Relaxed structures from a DFT study of Mo substituting for Si at the (101) twin boundary in MnP-type NiSi

They can include metastable forms and reference structures, such as a clean host or a free molecule. Learned potentials proposed many of the starting structures, and made any amorphous part.

A periodic cell (MoNi112Si111), relaxed in r2SCAN with the first 40 atoms held:
224
Lattice="6.6893 7.5588 0 -6.6893 7.5588 0 0 0 26.6576" pbc="T T T"
Si -4.18 5.128 0.208
Si 2.509 5.129 0.208
Si -0.836 4.463 0.3
Ni -2.244 6.385 0.345
Ni 0.572 6.385 0.345
Ni 4.445 6.385 0.345
Si -0.836 12.023 0.3
Ni 0.572 13.943 0.345
Ni -2.636 4.137 1.7
Ni 0.964 4.137 1.699
Ni -2.636 11.696 1.7
Ni 0.964 11.696 1.699
Si 0.841 1.821 1.822
Ni -4.182 7.773 1.778
Ni 2.507 7.773 1.778
Si -2.514 9.378 1.822
Si 0.841 9.38 1.822
Si 4.175 9.378 1.822
Ni -0.835 7.816 1.908
Ni 5.854 7.816 1.908
Ni -0.835 4.036 24.75
Ni -0.835 11.595 24.75
Si -2.514 5.599 24.836
Si 0.841 5.6 24.835
Si 4.175 5.599 24.836
Si 0.841 13.159 24.835
Ni 2.507 3.994 24.88
Ni 2.507 11.553 24.88
Ni -5.725 7.917 24.958
Ni -2.636 7.916 24.958
Ni 0.964 7.916 24.958
Ni 4.053 7.916 24.958
Ni -2.244 2.605 26.313
Ni 0.572 2.605 26.313
Ni -2.244 10.165 26.313
Ni 0.572 10.164 26.313
Si -0.836 8.243 26.357
Si 5.853 8.243 26.357
Si -4.18 8.908 26.449
Si 2.509 8.908 26.449
Si -2.502 6.302 2.586
Si 0.831 6.298 2.586
Si 4.179 6.302 2.586
Si 0.831 13.86 2.585
Si -0.837 4.362 3.2
Si -0.836 11.924 3.189
Si 2.508 4.396 3.321
Si 2.507 11.96 3.312
Si -4.18 8.861 3.831
Si 2.506 8.852 3.828
Si -0.84 1.301 3.887
Si -0.836 8.852 3.885
Ni -2.511 2.859 4.027
Ni 0.829 2.863 4.03
Ni -2.5 10.418 4.027
Ni 0.83 10.416 4.02
Ni -4.18 6.608 4.129
Ni -0.832 6.565 4.145
Ni 2.501 6.601 4.139
Ni -0.84 14.131 4.135
Ni -0.835 4.36 5.511
Ni -5.848 8.215 5.455
Ni -2.509 8.2 5.455
Ni 0.842 8.193 5.46
Ni 4.17 8.199 5.455
Ni -0.829 11.913 5.494
Ni 2.502 11.911 5.537
Ni 2.508 4.359 5.552
Si -2.511 5.933 5.675
Si 0.835 5.946 5.72
Si 4.185 5.933 5.675
Si 0.836 13.515 5.679
Si 0.833 2.856 6.307
Si -2.485 10.399 6.297
Si 0.832 10.389 6.28
Si 4.161 10.398 6.298
Si -4.186 8.491 7.027
Si -0.825 8.456 7.038
Si 2.497 8.463 7.042
Si 5.857 8.485 7.021
Si -4.221 5.38 7.628
Si -0.801 12.93 7.611
Si -0.865 5.382 7.661
Si 2.536 5.388 7.675
Ni -5.858 6.981 7.833
Ni -2.538 6.964 7.775
Ni 4.208 6.965 7.776
Ni -0.87 3.116 7.855
Ni 2.542 3.118 7.861
Ni 0.835 6.944 7.892
Ni -0.803 10.659 7.864
Ni 2.472 10.663 7.868
Ni 0.834 4.694 9.085
Ni -2.601 4.717 9.179
Ni -2.411 12.275 9.18
Ni 0.832 12.301 9.203
Ni -0.865 8.436 9.308
Ni 2.538 8.437 9.307
Ni -4.184 8.489 9.308
Ni 5.855 8.489 9.307
Si 0.835 2.469 9.432
Si 0.835 9.941 9.485
Si -2.489 10.037 9.489
Si 4.162 10.039 9.487
Si -2.518 6.929 10.002
Si 4.189 6.928 10.003
Si -5.855 6.99 10.148
Mo 0.842 6.714 10.496
Si -0.943 5.003 10.693
Si 2.617 4.997 10.692
Si -4.227 5.055 10.774
Si -0.791 12.616 10.777
Ni 0.834 3.631 11.368
Ni 0.835 11.058 11.44
Si -0.843 2.01 11.501
Si -0.838 9.499 11.495
Si 2.511 9.502 11.496
Si -4.176 9.57 11.502
Ni -2.546 3.58 11.566
Ni -4.034 7.222 11.644
Ni 5.706 7.223 11.645
Ni -2.469 11.138 11.567
Ni -1.19 7.249 11.765
Ni 2.868 7.253 11.77
Ni -0.548 5.015 12.955
Ni 2.219 5.015 12.954
Si -5.853 6.919 13.014
Si 0.837 6.979 13.049
Ni -0.508 12.513 13.012
Ni 2.181 12.513 13.011
Si -2.571 6.092 13.163
Si 4.243 6.088 13.164
Si -2.51 9.965 13.546
Si 4.182 9.966 13.545
Si 0.836 3.151 13.596
Ni -0.538 1.225 13.662
Ni -4.479 8.784 13.662
Ni -0.571 8.776 13.713
Ni 2.243 8.777 13.714
Si 0.836 10.659 13.668
Ni -0.958 3.455 15.012
Ni 2.63 3.453 15.014
Ni -0.974 11.002 15.047
Ni 2.646 11.002 15.048
Si -0.837 5.767 15.148
Si 2.507 5.766 15.148
Ni -2.516 7.361 15.093
Ni 4.187 7.361 15.092
Si -4.188 5.758 15.172
Ni -5.854 7.325 15.233
Si -0.832 13.316 15.173
Ni 0.836 7.33 15.251
Si -0.83 1.284 15.902
Si -4.188 8.842 15.903
Si -0.846 8.839 15.941
Si 2.519 8.839 15.942
Si 0.835 3.22 16.517
Si 0.835 10.773 16.525
Si -2.491 3.182 16.648
Si -2.524 10.74 16.648
Si -2.507 6.287 17.159
Si 0.836 6.283 17.225
Si 4.18 6.288 17.159
Si 0.836 13.843 17.221
Ni -0.829 4.722 17.354
Ni 2.503 4.722 17.354
Ni -0.836 12.276 17.355
Ni 2.509 12.277 17.355
Ni 0.835 1.013 17.463
Ni -2.522 8.533 17.468
Ni 4.198 8.534 17.468
Ni 0.835 8.566 17.475
Ni 0.834 3.217 18.829
Ni -4.178 6.929 18.787
Ni -0.845 6.928 18.791
Ni 2.516 6.932 18.786
Ni 5.848 6.925 18.791
Ni 0.833 10.773 18.831
Ni -2.504 3.219 18.876
Ni -2.514 10.778 18.876
Si -0.831 1.627 19.027
Si -4.189 9.194 19.014
Si -0.841 9.188 19.023
Si 2.511 9.196 19.01
Si -0.832 4.723 19.629
Si 2.505 4.729 19.624
Si -0.833 12.277 19.629
Si 2.505 12.283 19.624
Si -5.857 6.648 20.36
Si -2.508 6.645 20.363
Si 4.185 6.645 20.363
Si 0.833 6.653 20.358
Si 0.836 2.187 20.965
Si -2.508 9.736 20.979
Si 0.836 9.744 20.964
Si 4.184 9.736 20.979
Ni -4.183 8.154 21.114
Ni 2.509 8.154 21.113
Ni -2.514 4.442 21.201
Ni 0.842 4.447 21.197
Ni -0.835 8.155 21.154
Ni 5.856 8.155 21.155
Ni -2.515 12.001 21.201
Ni 0.842 12.003 21.199
Ni -0.836 2.799 22.519
Ni 2.506 2.834 22.525
Ni -0.836 10.358 22.518
Ni 2.506 10.393 22.524
Ni -5.86 6.649 22.632
Ni -2.505 6.649 22.631
Ni 4.185 6.649 22.631
Ni 0.83 6.65 22.63
Si -4.182 5.085 22.83
Si -0.836 5.085 22.774
Si 2.507 5.086 22.83
Si -0.837 12.643 22.775
Si -4.182 8.185 23.343
Si 2.508 8.185 23.342
Si -0.837 8.149 23.463
Si 5.853 8.15 23.465
Si 0.832 2.524 24.074
Si -2.506 10.084 24.074
Si 0.832 10.082 24.073
Si 4.183 10.084 24.074

A periodic cell (MoNi112Si111), relaxed in r2SCAN with the first 40 atoms held:
224
Lattice="6.6893 7.5588 0 -6.6893 7.5588 0 0 0 26.6576" pbc="T T T"
Si -4.18 5.128 0.208
Si 2.509 5.129 0.208
Si -0.836 4.463 0.3
Ni -2.244 6.385 0.345
Ni 0.572 6.385 0.345
Ni 4.445 6.385 0.345
Si -0.836 12.023 0.3
Ni 0.572 13.943 0.345
Ni -2.636 4.137 1.7
Ni 0.964 4.137 1.699
Ni -2.636 11.696 1.7
Ni 0.964 11.696 1.699
Si 0.841 1.821 1.822
Ni -4.182 7.773 1.778
Ni 2.507 7.773 1.778
Si -2.514 9.378 1.822
Si 0.841 9.38 1.822
Si 4.175 9.378 1.822
Ni -0.835 7.816 1.908
Ni 5.854 7.816 1.908
Ni -0.835 4.036 24.75
Ni -0.835 11.595 24.75
Si -2.514 5.599 24.836
Si 0.841 5.6 24.835
Si 4.175 5.599 24.836
Si 0.841 13.159 24.835
Ni 2.507 3.994 24.88
Ni 2.507 11.553 24.88
Ni -5.725 7.917 24.958
Ni -2.636 7.916 24.958
Ni 0.964 7.916 24.958
Ni 4.053 7.916 24.958
Ni -2.244 2.605 26.313
Ni 0.572 2.605 26.313
Ni -2.244 10.165 26.313
Ni 0.572 10.164 26.313
Si -0.836 8.243 26.357
Si 5.853 8.243 26.357
Si -4.18 8.908 26.449
Si 2.509 8.908 26.449
Si -2.506 6.302 2.584
Si 0.836 6.301 2.586
Si 4.183 6.299 2.586
Si 0.828 13.86 2.586
Si -0.838 4.365 3.189
Si -0.837 11.921 3.2
Si 2.508 4.395 3.321
Si 2.509 11.96 3.312
Si -4.184 8.861 3.83
Si 2.509 8.851 3.828
Si -0.839 1.292 3.885
Si -0.835 8.858 3.887
Ni -2.506 2.856 4.02
Ni 0.823 2.86 4.027
Ni -2.503 10.421 4.031
Ni 0.835 10.418 4.028
Ni -4.184 6.608 4.129
Ni -0.835 6.571 4.135
Ni 2.513 6.6 4.139
Ni -0.843 14.124 4.145
Ni -0.843 4.353 5.494
Ni -5.851 8.199 5.455
Ni -2.515 8.213 5.455
Ni 0.847 8.198 5.455
Ni 4.176 8.191 5.46
Ni -0.834 11.917 5.511
Ni 2.515 11.91 5.537
Ni 2.51 4.359 5.552
Si 0.832 5.932 5.675
Si 4.183 5.944 5.719
Si -2.508 5.955 5.679
Si 0.84 13.492 5.675
Si 0.811 2.839 6.297
Si -2.506 10.414 6.308
Si 0.855 10.396 6.298
Si 4.183 10.389 6.281
Si -4.176 8.489 7.027
Si -0.842 8.483 7.021
Si 2.521 8.46 7.042
Si 5.842 8.456 7.037
Si -4.144 5.378 7.628
Si -0.875 5.37 7.612
Si 2.48 5.388 7.676
Si -0.809 12.938 7.66
Ni -5.829 6.963 7.777
Ni -2.508 6.98 7.833
Ni 0.805 6.963 7.776
Ni -0.872 3.099 7.864
Ni 2.474 3.117 7.86
Ni 4.182 6.943 7.891
Ni -0.803 10.672 7.856
Ni 2.543 10.661 7.868
Ni -2.505 12.25 9.085
Ni -2.507 4.74 9.203
Ni 0.74 4.715 9.179
Ni 0.929 12.273 9.18
Ni 2.478 8.435 9.308
Ni 5.882 8.434 9.308
Ni -4.179 8.487 9.308
Ni -0.837 8.487 9.307
Si -2.508 10.024 9.431
Si 0.817 2.477 9.488
Si 4.18 9.939 9.483
Si 0.854 10.036 9.49
Si -5.846 6.925 10.004
Si 0.826 6.926 10.003
Si -2.509 6.987 10.147
Mo 4.184 6.712 10.492
Si 2.4 4.998 10.693
Si -0.729 12.554 10.694
Si -4.135 5.054 10.775
Si -0.881 5.054 10.776
Ni -2.508 3.497 11.44
Ni -2.511 11.186 11.368
Si -0.834 1.939 11.496
Si 2.506 9.498 11.496
Si -4.189 9.567 11.501
Si -0.829 9.568 11.501
Ni 0.797 3.578 11.567
Ni -4.327 7.22 11.644
Ni -0.69 7.221 11.645
Ni 0.876 11.137 11.568
Ni 2.155 7.248 11.765
Ni 6.208 7.249 11.768
Ni -3.853 4.951 13.011
Ni -1.163 4.953 13.011
Ni 2.795 5.011 12.955
Si -2.509 6.917 13.014
Ni -1.126 12.571 12.955
Si 4.179 6.974 13.05
Si 0.773 6.091 13.163
Si 0.899 13.646 13.163
Si 0.837 2.403 13.546
Si 0.836 9.961 13.546
Si -2.51 10.707 13.598
Si -2.509 3.099 13.668
Ni -3.883 8.782 13.662
Ni -1.135 8.782 13.662
Ni 2.776 8.774 13.713
Ni 5.586 8.775 13.713
Ni -0.698 3.441 15.047
Ni 2.386 3.453 15.014
Ni -0.715 11.011 15.013
Ni 2.371 11 15.048
Si 2.508 5.766 15.147
Ni -5.848 7.359 15.091
Ni 0.827 7.36 15.092
Si -0.838 13.323 15.149
Si -4.176 5.756 15.172
Si -0.843 5.756 15.173
Ni -2.509 7.323 15.234
Ni 4.181 7.328 15.253
Si -0.826 1.279 15.941
Si -4.175 8.84 15.903
Si -0.843 8.841 15.903
Si 2.498 8.836 15.941
Si -2.508 3.212 16.524
Si -2.508 10.778 16.517
Si 0.852 3.18 16.647
Si 0.819 10.738 16.647
Si -2.508 6.282 17.221
Si 0.836 6.286 17.158
Si 4.181 6.281 17.227
Si 0.835 13.845 17.159
Ni -0.836 4.716 17.355
Ni 2.514 4.721 17.354
Ni -0.842 12.279 17.354
Ni 2.509 12.275 17.354
Ni 0.85 0.973 17.468
Ni 0.82 8.532 17.468
Ni -2.507 8.571 17.463
Ni 4.183 8.565 17.475
Ni -2.509 3.213 18.83
Ni -4.185 6.927 18.786
Ni -0.833 6.924 18.791
Ni 2.499 6.93 18.786
Ni 5.861 6.927 18.791
Ni -2.509 10.775 18.829
Ni 0.839 3.217 18.876
Ni 0.829 10.776 18.876
Si -0.834 1.628 19.022
Si -4.176 9.193 19.014
Si -0.844 9.185 19.027
Si 2.504 9.194 19.01
Si -4.178 4.723 19.624
Si -0.84 4.717 19.629
Si 2.512 4.727 19.624
Si -0.84 12.28 19.629
Si -5.854 6.643 20.363
Si -2.506 6.647 20.36
Si 0.831 6.644 20.363
Si 4.183 6.652 20.358
Si 0.837 2.176 20.979
Si -2.507 9.745 20.965
Si 0.835 9.735 20.978
Si 4.182 9.742 20.964
Ni -4.178 8.153 21.115
Ni 2.509 8.154 21.113
Ni -2.514 4.443 21.198
Ni 0.842 4.441 21.201
Ni -0.838 8.154 21.156
Ni 5.854 8.154 21.154
Ni -2.514 12.005 21.196
Ni 0.841 12 21.201
Ni -0.839 2.798 22.518
Ni 2.51 2.834 22.525
Ni -0.839 10.357 22.519
Ni 2.509 10.392 22.524
Ni -5.858 6.648 22.63
Ni -2.505 6.648 22.632
Ni 0.83 6.649 22.631
Ni 4.185 6.649 22.631
Si -4.181 5.085 22.83
Si -0.837 5.084 22.774
Si 2.509 5.085 22.83
Si -0.837 12.644 22.774
Si -4.181 8.185 23.343
Si 2.509 8.185 23.342
Si -0.837 8.149 23.465
Si 5.852 8.149 23.463
Si 0.832 2.524 24.073
Si -2.506 10.083 24.074
Si 0.832 10.083 24.073
Si 4.183 10.083 24.073

A periodic cell (MoNi112Si111), relaxed in r2SCAN with the first 40 atoms held:
224
Lattice="6.6893 7.5588 0 -6.6893 7.5588 0 0 0 26.6576" pbc="T T T"
Si -4.18 5.128 0.208
Si 2.509 5.129 0.208
Si -0.836 4.463 0.3
Ni -2.244 6.385 0.345
Ni 0.572 6.385 0.345
Ni 4.445 6.385 0.345
Si -0.836 12.023 0.3
Ni 0.572 13.943 0.345
Ni -2.636 4.137 1.7
Ni 0.964 4.137 1.699
Ni -2.636 11.696 1.7
Ni 0.964 11.696 1.699
Si 0.841 1.821 1.822
Ni -4.182 7.773 1.778
Ni 2.507 7.773 1.778
Si -2.514 9.378 1.822
Si 0.841 9.38 1.822
Si 4.175 9.378 1.822
Ni -0.835 7.816 1.908
Ni 5.854 7.816 1.908
Ni -0.835 4.036 24.75
Ni -0.835 11.595 24.75
Si -2.514 5.599 24.836
Si 0.841 5.6 24.835
Si 4.175 5.599 24.836
Si 0.841 13.159 24.835
Ni 2.507 3.994 24.88
Ni 2.507 11.553 24.88
Ni -5.725 7.917 24.958
Ni -2.636 7.916 24.958
Ni 0.964 7.916 24.958
Ni 4.053 7.916 24.958
Ni -2.244 2.605 26.313
Ni 0.572 2.605 26.313
Ni -2.244 10.165 26.313
Ni 0.572 10.164 26.313
Si -0.836 8.243 26.357
Si 5.853 8.243 26.357
Si -4.18 8.908 26.449
Si 2.509 8.908 26.449
Si -2.506 6.305 2.586
Si 0.836 6.301 2.583
Si 4.182 6.3 2.583
Si 0.827 13.859 2.585
Si -0.835 4.368 3.189
Si -0.839 11.921 3.193
Si 2.51 4.396 3.314
Si 2.506 11.962 3.312
Si -4.186 8.855 3.829
Si 2.512 8.855 3.824
Si -0.844 1.297 3.882
Si -0.833 8.854 3.886
Ni -2.506 2.865 4.021
Ni 0.826 2.86 4.017
Ni -2.506 10.413 4.026
Ni 0.833 10.419 4.017
Ni -4.189 6.603 4.134
Ni -0.83 6.566 4.138
Ni 2.511 6.6 4.133
Ni -0.843 14.124 4.14
Ni -5.866 8.199 5.446
Ni -2.513 8.199 5.45
Ni 0.861 8.199 5.446
Ni -0.829 4.36 5.496
Ni 2.508 4.351 5.541
Ni 4.174 8.201 5.452
Ni -0.836 11.91 5.5
Ni 2.502 11.919 5.538
Si -2.506 5.929 5.667
Si 0.844 5.942 5.697
Si 4.182 5.938 5.695
Si 0.826 13.502 5.697
Si -2.507 2.848 6.285
Si 0.822 2.84 6.283
Si -2.507 10.398 6.293
Si 0.842 10.399 6.282
Si -4.204 8.465 7.006
Si -0.813 8.459 7.003
Si 2.518 8.478 7.035
Si 5.841 8.473 7.029
Si -0.811 5.384 7.645
Si -0.852 12.924 7.644
Si -4.213 5.391 7.659
Si 2.521 5.372 7.659
Ni -2.511 6.967 7.745
Ni 2.495 3.108 7.846
Ni -5.889 6.962 7.827
Ni 0.865 6.961 7.827
Ni 4.18 6.957 7.819
Ni -0.826 10.665 7.842
Ni -0.842 3.122 7.854
Ni 2.509 10.685 7.859
Ni -2.508 4.741 9.155
Ni 4.185 4.735 9.185
Ni 0.881 4.779 9.22
Ni 0.785 12.339 9.221
Ni -4.227 8.46 9.259
Ni -0.791 8.46 9.26
Ni 2.523 8.456 9.3
Ni 5.838 8.456 9.3
Si 0.813 2.48 9.439
Si -2.508 9.989 9.39
Si 0.857 10.04 9.44
Si 4.18 10.036 9.454
Si -2.508 6.96 9.952
Si 4.18 6.88 10.096
Si -5.884 6.97 10.142
Si 0.863 6.969 10.141
Si -4.174 5.072 10.716
Si -0.844 5.071 10.717
Si 2.54 5.02 10.956
Si -0.868 12.579 10.964
Ni -2.51 11.068 11.338
Ni 0.768 3.536 11.41
Ni 0.902 11.096 11.412
Si -0.874 1.941 11.494
Ni -2.511 3.571 11.462
Si -4.199 9.546 11.45
Si -0.822 9.546 11.451
Si 2.541 9.499 11.495
Ni -4.027 7.251 11.571
Ni -0.99 7.251 11.573
Ni 2.606 7.201 11.671
Ni 5.751 7.203 11.672
Ni -4.258 4.938 12.971
Ni -0.757 4.939 12.971
Si -5.752 7.071 12.985
Si 0.734 7.064 12.989
Ni 1.744 5.067 13.152
Mo 4.182 5.439 13.246
Si -2.509 6.467 13.152
Ni -0.065 12.631 13.161
Si -2.509 10.33 13.428
Si 4.179 10.194 13.497
Si 0.803 3.008 13.593
Si 0.869 10.566 13.594
Ni -0.661 1.186 13.683
Ni 2.33 8.743 13.684
Ni -4.282 8.8 13.664
Ni -0.735 8.799 13.664
Ni -0.944 3.426 15.048
Ni 2.624 3.518 15.012
Ni 2.615 10.985 15.049
Ni -0.954 11.076 15.011
Si -4.16 5.744 15.142
Si -0.861 5.744 15.142
Si 2.518 5.824 15.202
Ni -5.798 7.353 15.211
Ni -2.509 7.381 15.189
Ni 0.778 7.355 15.214
Ni 4.18 7.371 15.152
Si -0.852 13.381 15.207
Si -0.831 1.261 15.929
Si 2.503 8.82 15.93
Si -4.161 8.897 15.907
Si -0.857 8.899 15.907
Si 0.841 3.227 16.534
Si 0.829 10.786 16.535
Si -2.508 10.777 16.647
Si -2.508 3.172 16.651
Si -2.508 6.281 17.192
Si 0.815 6.3 17.198
Si 4.181 6.307 17.212
Si 0.856 13.858 17.198
Ni -0.83 4.711 17.364
Ni 2.494 4.744 17.362
Ni -0.822 12.303 17.363
Ni 2.502 12.27 17.364
Ni 0.858 1.021 17.465
Ni 4.183 8.546 17.492
Ni -2.508 8.56 17.476
Ni 0.812 8.581 17.466
Ni 0.845 3.225 18.842
Ni -4.176 6.934 18.794
Ni -0.843 6.931 18.799
Ni 2.492 6.943 18.802
Ni 5.866 6.94 18.808
Ni 0.821 10.784 18.842
Ni -2.509 3.221 18.882
Ni -2.51 10.793 18.879
Si -0.825 1.639 19.023
Si -4.177 9.201 19.02
Si -0.844 9.193 19.032
Si 2.493 9.205 19.01
Si -4.185 4.728 19.628
Si -0.833 4.723 19.633
Si 2.503 4.74 19.634
Si -0.831 12.293 19.639
Si -2.507 6.647 20.367
Si -5.848 6.653 20.371
Si 0.824 6.653 20.371
Si 4.182 6.659 20.361
Si 0.841 2.19 20.969
Si -2.507 9.747 20.985
Si 0.83 9.749 20.969
Si 4.182 9.736 20.979
Ni -4.177 8.159 21.12
Ni 2.502 8.162 21.116
Ni -2.514 4.443 21.202
Ni 0.839 4.449 21.205
Ni -0.839 8.16 21.162
Ni 5.86 8.161 21.157
Ni -2.514 12.011 21.206
Ni 0.845 12.008 21.204
Ni -0.837 2.8 22.519
Ni 2.506 2.838 22.529
Ni -0.837 10.362 22.523
Ni 2.507 10.394 22.525
Ni -2.505 6.65 22.633
Ni -5.856 6.651 22.637
Ni 0.826 6.651 22.638
Ni 4.185 6.652 22.631
Si -4.18 5.086 22.833
Si -0.839 5.085 22.777
Si 2.507 5.09 22.833
Si -0.836 12.648 22.777
Si -4.181 8.189 23.346
Si 2.507 8.186 23.343
Si -0.838 8.153 23.468
Si 5.853 8.15 23.465
Si 0.831 2.524 24.074
Si -2.507 10.085 24.075
Si 0.833 10.083 24.074
Si 4.183 10.084 24.074

A slab (MoNi112Si111), relaxed in r2SCAN with the first 40 atoms held:
224
Lattice="6.6893 7.5588 0 -6.6893 7.5588 0 0 0 38.27" pbc="T T F"
Ni -0.835 4.032 16.086
Ni -0.835 11.591 16.086
Ni 2.51 3.987 16.232
Si -2.513 5.596 16.167
Si 0.843 5.596 16.166
Si 4.176 5.596 16.167
Ni 2.51 11.546 16.232
Si 0.843 13.155 16.166
Ni -5.717 7.916 16.297
Ni -2.641 7.917 16.297
Ni 0.972 7.916 16.297
Ni 4.048 7.916 16.297
Ni -2.233 2.606 17.647
Ni 0.563 2.605 17.648
Ni -2.233 10.165 17.647
Ni 0.563 10.163 17.648
Si -0.835 8.24 17.679
Si 5.854 8.24 17.679
Si -4.179 8.942 17.774
Si 2.51 8.942 17.774
Si -4.178 5.164 18.203
Si 2.511 5.164 18.203
Si -0.835 4.461 18.295
Ni -2.232 6.383 18.331
Ni 0.562 6.382 18.329
Ni 4.457 6.383 18.331
Si -0.835 12.02 18.295
Ni 0.562 13.941 18.329
Ni -2.638 4.144 19.686
Ni 0.971 4.143 19.681
Ni -2.638 11.704 19.686
Ni 0.971 11.702 19.681
Si 0.845 1.825 19.814
Ni -4.18 7.777 19.752
Ni 2.509 7.777 19.752
Si -2.514 9.383 19.81
Si 0.845 9.383 19.814
Si 4.175 9.383 19.81
Ni -0.833 7.823 19.89
Ni 5.856 7.823 19.89
Ni -0.835 3.483 6.493
Ni 2.509 3.48 6.497
Si -4.18 5.72 6.549
Si 2.511 5.721 6.549
Ni -5.849 7.279 6.548
Ni -2.512 7.28 6.549
Ni 0.841 7.279 6.548
Ni 4.18 7.279 6.549
Ni -0.835 11.04 6.493
Ni 2.509 11.039 6.497
Si -0.835 5.725 6.551
Si -0.835 13.283 6.551
Si -0.835 1.274 7.085
Si -4.181 8.832 7.095
Si -0.836 8.831 7.086
Si 2.51 8.832 7.095
Si -2.506 3.148 7.88
Si 0.835 3.147 7.88
Si -2.506 10.707 7.881
Si 0.835 10.706 7.88
Si -2.506 6.268 8.539
Si 0.837 6.268 8.539
Si 4.184 6.268 8.539
Si 0.837 13.827 8.539
Ni -0.835 4.716 8.749
Ni 2.51 4.717 8.748
Ni -0.835 12.275 8.749
Ni 2.51 12.276 8.748
Ni 0.831 0.974 8.789
Ni -2.503 8.533 8.789
Ni 0.832 8.533 8.789
Ni 4.188 8.533 8.789
Ni -4.18 6.922 10.15
Ni 2.51 6.922 10.15
Ni -2.508 3.211 10.178
Ni 0.836 3.211 10.178
Ni -0.835 6.919 10.156
Ni 5.854 6.919 10.156
Ni -2.508 10.77 10.178
Ni 0.836 10.77 10.178
Si -0.837 1.619 10.32
Si -4.181 9.183 10.304
Si -0.837 9.178 10.32
Si 2.509 9.183 10.303
Si -0.834 4.714 10.988
Si 2.511 4.719 10.983
Si -0.834 12.272 10.988
Si 2.511 12.278 10.983
Si -5.854 6.637 11.705
Si -2.505 6.638 11.705
Si 0.835 6.638 11.704
Si 4.184 6.638 11.705
Si 0.837 2.176 12.283
Si -2.505 9.734 12.283
Si 0.837 9.735 12.283
Si 4.184 9.734 12.283
Ni -4.18 8.157 12.446
Ni 2.51 8.157 12.445
Ni -0.834 8.156 12.488
Ni 5.856 8.155 12.488
Ni -2.512 4.43 12.551
Ni 0.845 4.431 12.551
Ni -2.512 11.989 12.551
Ni 0.845 11.99 12.551
Ni -0.836 2.787 13.849
Ni -0.836 10.346 13.849
Ni -4.18 10.383 13.854
Ni 2.509 10.383 13.854
Ni -5.858 6.643 13.975
Ni -2.504 6.643 13.975
Ni 0.832 6.643 13.975
Ni 4.186 6.643 13.975
Si -0.835 5.077 14.112
Si -0.835 12.636 14.112
Si -4.18 5.074 14.173
Si 2.51 5.074 14.173
Si -4.18 8.181 14.674
Si 2.51 8.181 14.674
Si -0.835 8.145 14.798
Si 5.854 8.145 14.798
Si 0.835 2.522 15.406
Si -2.506 10.081 15.405
Si 0.835 10.081 15.405
Si 4.183 10.08 15.405
Si -2.505 6.31 20.572
Si 0.836 6.306 20.569
Si 4.185 6.31 20.572
Si 0.832 13.866 20.569
Si -0.831 4.37 21.175
Si -0.835 11.93 21.179
Si 2.509 4.406 21.306
Si 2.508 11.966 21.303
Si -4.18 8.86 21.811
Si 2.509 8.862 21.809
Si -0.832 1.304 21.868
Si -0.836 8.863 21.87
Ni -2.503 2.868 22.005
Ni 0.836 2.866 22.011
Ni -2.506 10.424 22.014
Ni 0.832 10.427 22.006
Ni -4.185 6.611 22.123
Ni -0.83 6.575 22.125
Ni 2.509 6.61 22.124
Ni -0.833 14.135 22.126
Ni -5.845 8.215 23.447
Ni -2.514 8.216 23.439
Ni 0.847 8.218 23.442
Ni 4.178 8.211 23.43
Ni -0.826 4.369 23.481
Ni 2.509 4.37 23.538
Ni -0.828 11.929 23.483
Ni 2.503 11.936 23.532
Si -2.505 5.949 23.661
Si 4.188 5.943 23.676
Si 0.843 5.963 23.69
Si 0.83 13.519 23.695
Si -2.508 2.854 24.264
Si 0.843 2.858 24.284
Si -2.503 10.414 24.284
Si 0.827 10.421 24.28
Si -4.188 8.492 25.023
Si -0.822 8.501 25.008
Si 2.512 8.493 25.007
Si 5.854 8.492 25.006
Si -4.166 5.42 25.641
Si -0.826 5.409 25.591
Si -0.833 12.944 25.64
Si 2.487 5.398 25.662
Ni -0.847 3.144 25.829
Ni -5.862 6.988 25.826
Ni -2.49 7.006 25.758
Ni 0.837 6.987 25.838
Ni 4.182 6.983 25.753
Ni -0.846 10.692 25.85
Ni 2.518 10.708 25.837
Ni 2.517 3.134 25.862
Ni -2.449 4.758 27.172
Ni 0.755 4.792 27.21
Ni -2.524 12.261 27.17
Ni 0.871 12.368 27.181
Ni -4.232 8.478 27.295
Ni -0.805 8.495 27.282
Ni 2.545 8.456 27.267
Ni 5.844 8.466 27.282
Si 0.804 2.504 27.398
Si 0.881 10.044 27.387
Si 4.182 10.066 27.442
Si -2.509 10.016 27.524
Si 4.181 6.872 27.982
Si -2.473 6.999 27.982
Si -5.865 6.968 28.186
Si 0.77 7.046 28.213
Si 2.451 5.063 28.714
Si -4.066 5.171 28.735
Si -0.853 12.521 28.745
Si -0.876 5.042 28.837
Ni 1.129 11.21 29.328
Si -0.891 1.968 29.39
Ni 0.816 3.501 29.421
Si -4.258 9.51 29.431
Si 2.527 9.459 29.405
Ni -2.579 3.566 29.594
Ni 2.676 7.175 29.617
Ni 5.654 7.168 29.637
Mo -0.728 9.819 29.565
Ni -2.686 11.162 29.64
Ni -3.937 7.24 29.686
Ni -1.131 7.204 29.759
Si 4.175 5.783 30.896
Ni -0.438 12.503 30.924
Ni -0.438 4.961 31.031
Ni 2.092 5.027 30.962
Si -2.503 5.765 31.027
Si -5.912 6.941 31.045
Si 0.817 6.908 31.024
Ni 2.107 12.658 31.014
Si -2.525 8.952 31.116
Ni -0.393 1.345 31.446
Si 4.166 9.481 31.367
Ni 2.079 8.772 31.482
Ni -0.347 8.749 31.627
Ni -4.657 8.764 31.555
Si 0.912 10.696 31.574
Si 0.968 3.159 31.718
